Calculated properties

Mg3InN (Pm-3m) was studied in LDA, where its DOS near E_F (about ±0.2 eV) equals 0.292 states/eV per atom, its isotropic shear modulus μ (Hill approximation) equals 52.08 GPa, its isotropic Young's modulus in the Voigt–Reuss–Hill (VRH) scheme equals 128.1 GPa, its elastic stiffness c11 equals 129.6 GPa, its elastic stiffness c12 equals 53.91 GPa and its elastic stiffness c44 equals 64.48 GPa. Within WC, MoSi2C3 (P3m1) is found to have a DOS near E_F (about ±0.2 eV) of 0.242 states/eV per atom. SnSi₃Ge₄ (P3m1) was studied in optB88-vdW, where its DOS near E_F (about ±0.2 eV) equals 0.110 states/eV per atom. Ca₂Ir₃Si (R-3m) was studied in HISS, where its DOS near E_F (about ±0.2 eV) equals 0.412 states/eV per atom. Nb₃TiC₄ (Cmmm) was studied in vdW-DF3-opt1, where its DOS near E_F (about ±0.2 eV) equals 0.357 states/eV per atom. Within MS1, LaRu₂AsP (I4mm) is found to have a DOS near E_F (about ±0.2 eV) of 0.464 states/eV per atom. Within HSE06, HfN (P63/mmc) is found to have a DOS near E_F (about ±0.2 eV) of 0.191 states/eV per atom and an average Fermi velocity of 9.028 10⁵ m/s. Gd₃GaO (Pm-3m) (under uniaxial strain of -2.4% in the [001] direction) was studied in r2SCAN (remark: not the ground state), where its DOS near E_F (about ±0.2 eV) equals 0.544 states/eV per atom, its near-E_F spin polarization equals 22.60 %, its largest on-site spin moment equals 7.115 Bohr magnetons, its elastic strain energy equals 4.273 meV atom⁻¹ and its uniaxial stress (+ tensile, − compressive) equals -2.911 GPa.